Calculated properties

| Formula | Symmetry | System | Functional | Remark | Specific surface energy [J m⁻²] |
|---|---|---|---|---|---|
| (201̄) Y₃C₂ surface | No. 12 | - | DFT (r2SCAN) | - | 1.15 |
| (101̄1) niobium digermanide surface | No. 180 | - | DFT (r2SCAN) | - | 1.47 |
| (101̄0) 211 MAX phase vanadium aluminum carbide surface | - | - | DFT (r2SCAN) | - | 2.31 |
| (110) Rh₈Pd surface | No. 139 | - | DFT (r2SCAN) | - | 2.43 |
| (110) CaRuO₄ surface | No. 2 | - | DFT (r2SCAN) | - | 0.56 |
| (112) TiV₅ surface | No. 2 | - | DFT-PBEsol | - | 2.62 |
| Fe2CoB2 | P4/mbm | (201) surface | DFT (r2SCAN) | - | 2.51 |
| (101̄2) Na₂BaMg(PO₄)₂ surface | No. 147 | - | DFT (r2SCAN) | - | 0.87 |
| YMgCo2Ni2 | Imm2 | (001) surface | DFT (r2SCAN) | - | 1.80 |
| CaMgNi4 | F-43m | (110) surface | DFT (r2SCAN) | - | 1.52 |
| (011) FeTa₂S₆ surface | No. 8 | treated as non-magnetic | DFT (r2SCAN) | may be polar | 0.60 |
| IrSb2 | P21/c | (11-1) surface | DFT (r2SCAN) | - | 1.28 |
| ThFe4B | P6/mmm | (10-10) surface | DFT (r2SCAN) | - | 2.08 |
| In2Te2S | R3m | (11-26) surface | r2SCAN+rVV10 | - | 0.35 |
| (111̄) C₆F₈ surface | No. 14 | - | r2SCAN+D4 | - | 0.08 |
| Pb4Se3S | P4/mmm | (210) surface | r2SCAN+rVV10 | - | 0.42 |
| Sc2FeRh5B2 | P4/mbm | (110) surface | DFT (r2SCAN) | - | 2.33 |
| BaPd3P2 | C2/m | (20-1) surface | DFT (r2SCAN) | - | 0.66 |
| Ca3Bi2O | Pbam | (110) surface | r2SCAN+rVV10 | - | 0.61 |
| (022̄1) Dy₃Ir₇B₂ surface | No. 166 | - | DFT (r2SCAN) | - | 2.20 |
| (103) δ-yttrium sulfide surface | No. 11 | - | r2SCAN+rVV10 | - | 0.71 |
| (213̄0) TmPt₂B surface | No. 180 | - | DFT (r2SCAN) | - | 1.89 |
| (010) CaW₃O₉ surface | No. 63 | - | DFT (r2SCAN) | - | 0.75 |
| (101) TcCuAl₂ surface | No. 123 | - | DFT (r2SCAN) | - | 2.14 |